Simulation summary

α-cristobalite SiO₂ cut along the (101) plane and hydroxylated to 4.9 Q³ Si–OH groups per nm², etch step (*O)3SiBr + HF(g) + H2O(g) → (*O)2SiBrF + *OH + H2O(g) (HF breaking the Si-O back bond, with H2O as the proton's relay), lateral cell size: 1.63 nm² | RPBE//r2SCAN+rVV10 (remark: not checked against measurements; a better way to the gas may need less) | desorption energy of the gas-phase product: 0.34 eV